When an O vacancy holding two H in amorphous In-Ga-Zn oxide (In:Ga:Zn = 10:1:1) (site-averaged value) is calculated with DFT-r2SCAN (remark: a learned potential made the glass; not checked against measurements; in r2SCAN it would probably ionise first at some sites), the smallest activation energy for an elementary H jump between metal cations, charge state 0 is 0.97 eV. When interstitial H in amorphous Ga-Zn oxide (Ga:Zn = 1:5) (mean over sites) is calculated with DD-PBE0 (remark: a learned potential made the glass; not checked against measurements; a larger cell would probably lower r2SCAN's barrier at most sites), the lowest saddle-point energy relative to the metal-bound H state for a single hop to a hydroxyl, q = -1 is 1.13 eV.